Computed values

According to DFT (r2SCAN), monoclinic lanthanum rhodium arsenide (La$_{3}$Rh$_{7}$As$_{4}$) (C2/m) has a modulus of elasticity in shear of 60 GPa and a Young's modulus of 158 GPa.

At the DFT (r2SCAN) level, rhombohedral Y$_{2}$Ni$_{3}$Zn intermetallic (R$\bar{3}$m) shows a modulus of elasticity in shear of 42 GPa and a Young's modulus of 112 GPa.

At the r²SCAN+rVV10 level, rhombohedral magnesium mercury telluride (Mg$_{3}$HgTe$_{4}$) (R3m) shows a modulus of elasticity in shear of 13 GPa and a Young's modulus of 35 GPa.

According to DFT (r2SCAN), monoclinic iron nickel antimonide (FeNi$_{15}$Sb$_{4}$) (P2$_{1}$/m) has a modulus of elasticity in shear of 63 GPa and a Young's modulus of 170 GPa.

Measurements on Ge (Fd-3m) find a shear modulus of 56.46 GPa and a Young's modulus of 141 GPa (single crystal). At the DFT (r2SCAN) level, tetragonal germanium (Ge) (P4$_{3}$2$_{1}$2) shows a modulus of elasticity in shear of 55 GPa and a Young's modulus of 127 GPa.

At the DFT (r2SCAN) level, monoclinic Ti$_{5}$In$_{2}$ intermetallic (C2/m) shows a modulus of elasticity in shear of 46 GPa and a Young's modulus of 120 GPa.

According to DFT (r2SCAN), hexagonal Mg$_{3}$Ir$_{2}$In$_{2}$ intermetallic (P6$_{3}$/mmc) has a modulus of elasticity in shear of 47 GPa and a Young's modulus of 122 GPa.

According to DFT (r2SCAN), rhombohedral Gd$_{2}$Al$_{3}$ intermetallic (R$\bar{3}$m) has a modulus of elasticity in shear of 40 GPa and a Young's modulus of 100 GPa.

At the DFT (r2SCAN) level, monoclinic La$_{12}$Y$_{11}$ScO$_{24}$(O$_{2}$)$_{12}$ (Cm) shows a modulus of elasticity in shear of 57 GPa and a Young's modulus of 150 GPa.

At the DFT (r2SCAN) level, CsCl-type MgHg shows a modulus of elasticity in shear of 15 GPa and a Young's modulus of 42 GPa.

At the r²SCAN+rVV10 level, ZnAs2O4 (P21/c) shows a modulus of elasticity in shear of 22 GPa and a Young's modulus of 56 GPa.

According to DFT (r2SCAN), tetragonal calcium zinc fluoride (CaZnF$_{4}$) (I4$_{1}$/a) has a modulus of elasticity in shear of 18 GPa and a Young's modulus of 51 GPa.

According to r²SCAN+rVV10, monoclinic strontium phosphide (SrP$_{3}$) (C2/m) has a modulus of elasticity in shear of 32 GPa and a Young's modulus of 80 GPa.

According to r²SCAN+U, triclinic calcium nickel vanadium oxide (Ca$_{7}$Ni$_{12}$VO$_{32}$) (P1) has a modulus of elasticity in shear of 55 GPa and a Young's modulus of 145 GPa.

At the DFT (r2SCAN) level, cubic MnRhBe$_{2}$ intermetallic (Fm$\bar{3}$m) shows a modulus of elasticity in shear of 103 GPa and a Young's modulus of 259 GPa.

At the DFT (r2SCAN) level, orthorhombic strontium gallium phosphide (SrGaP) (Pnma) shows a modulus of elasticity in shear of 34 GPa and a Young's modulus of 83 GPa.

At the r²SCAN+rVV10 level, pyrochlore yttrium dititanate (Fd$\bar{3}$m) shows a modulus of elasticity in shear of 112 GPa and a Young's modulus of 286 GPa.

At the DFT (r2SCAN) level, triclinic lutetium niobium tungsten carbide (Lu$_{7}$Nb$_{8}$WC$_{16}$) (P$\bar{1}$) shows a modulus of elasticity in shear of 181 GPa and a Young's modulus of 431 GPa.

According to r²SCAN+U, α-Co2P2O7 (P21/c) has a modulus of elasticity in shear of 56 GPa and a Young's modulus of 146 GPa.

At the DFT (r2SCAN) level, ZnTiNb2O8 (Cm) shows a modulus of elasticity in shear of 85 GPa and a Young's modulus of 220 GPa.

According to DFT (r2SCAN), cubic strontium gallium oxide (Sr$_{3}$GaO) (Pm$\bar{3}$m) has a modulus of elasticity in shear of 29 GPa and a Young's modulus of 72 GPa.

At the r²SCAN+rVV10 level, hexagonal lutetium palladium aluminum germanide (Lu$_{3}$PdAl$_{3}$Ge$_{2}$) (P$\bar{6}$2m) shows a modulus of elasticity in shear of 68 GPa and a Young's modulus of 168 GPa.

According to DFT (r2SCAN), trigonal Bi$_{2}$SbTe$_{3}$ (P$\bar{3}$m1) has a modulus of elasticity in shear of 15 GPa and a Young's modulus of 36 GPa.

According to DFT (r2SCAN), monoclinic titanium telluride (Ti$_{5}$Te) (C2/m) has a modulus of elasticity in shear of 60 GPa and a Young's modulus of 153 GPa.

According to DFT (r2SCAN), orthorhombic barium indium oxide (Ba$_{7}$In$_{3}$O$_{2}$) (Cmmm) has a modulus of elasticity in shear of 18 GPa and a Young's modulus of 45 GPa.

At the r²SCAN+rVV10 level, monoclinic V$_{5}$Mo$_{4}$Al intermetallic (C2/m) shows a modulus of elasticity in shear of 68 GPa and a Young's modulus of 184 GPa.

At the DFT (r2SCAN) level, monoclinic potassium cadmium oxide (K$_{2}$Cd$_{2}$O$_{3}$) (P2$_{1}$/c) shows a modulus of elasticity in shear of 18 GPa and a Young's modulus of 48 GPa.

At the DFT (r2SCAN) level, hexagonal PrRhIn intermetallic (P$\bar{6}$2m) shows a modulus of elasticity in shear of 32 GPa and a Young's modulus of 86 GPa.

According to r²SCAN+rVV10, tetragonal Zn$_{2}$GeSe$_{4}$ (I$\bar{4}$2m) has a modulus of elasticity in shear of 24 GPa and a Young's modulus of 62 GPa.

At the DFT (PBEsol) level, HfTiAl (P63/mmc) shows a modulus of elasticity in shear of 56 GPa and a Young's modulus of 146 GPa.

At the DFT (r2SCAN) level, cubic Na$_{3}$Au$_{2}$Sn intermetallic (Fd$\bar{3}$m) shows a modulus of elasticity in shear of 11 GPa and a Young's modulus of 31 GPa.

According to DFT (r2SCAN), hexagonal YRh$_{5}$ intermetallic (P6/mmm) has a modulus of elasticity in shear of 83 GPa and a Young's modulus of 218 GPa.